DFT results

PBE+U gives Na4GdSn6 in P63/mmc a V/N of 29 Å3/atom.
In experiments on ZrO2 (tetragonal, P42/nmc), the smallest direct gap is 5.87 eV (film, nanostructure, 5 nm layers in Al2O3 nanolaminate, Al2O3 absorption subtracted, optical transmission and reflection). GW (G₀W₀@PBE) gives ZrO2 in P42/nmc a theoretical min. direct gap of 5.639 eV.
rev-vdW-DF2 gives tin zirconium tungsten selenide (SnZr$_2$WSe$_8$) in P3m1, trigonal (lattice fixed to that of SnZr$_2$WS$_8$) a theoretical band gap E$_g$ of 0.0 eV.
r²SCAN gives cobalt platinum silicide (CoPt$_3$Si$_4$) in Pm, monoclinic ((001) plane strained biaxially by +1%) a near-Fermi-level density of states (DOS, window half-width ≈ 0.2 eV) of 0.255 states/eV per atom, an E(ε) − E(0) of 2.979 meV atom⁻¹ and an average in-plane stress (tensile positive) of 3.319 GPa.
revPBE predicts that Ga$_4$TeSe$_2$S in Cm, monoclinic has a CBM effective mass of 1.48 m_e.
r²SCAN gives In3Ga2Al3P8 in Cm (-1.5% biaxial strain in the (001) plane) a hole effective mass (harmonic mean over directions) of 0.288 m_e, an E(ε) − E(0) of 5.497 meV atom⁻¹ and an average in-plane stress (tensile positive) of -2.632 GPa.
DFT-LDA gives ordered Hf$_{0.375}$Zr$_{0.625}$N in P$\bar{6}$m2, hexagonal (ordering with P$\bar{6}$m2 symmetry, 12% of pairs unlike) a near-Fermi-level density of states (DOS, window half-width ≈ 0.4 eV) of 0.252 states/eV per atom and an E$_{rel}$ (reference: P$\bar{6}$m2 ordering, 38% unlike pairs) of 1.107 meV atom⁻¹.
GGA-PBEsol gives manganese nickel zinc silicide (Mn$_2$Ni$_4$ZnSi) in R$\bar{3}$m, rhombohedral (lattice fixed to that of Mn$_2$Ni$_4$HgSi) a near-Fermi-level density of states (DOS, window half-width ≈ 0.2 eV) of 0.657 states/eV per atom, a spin polarisation near the Fermi level of -25.04 % and a maximum local spin moment of 3.305 Bohr magnetons.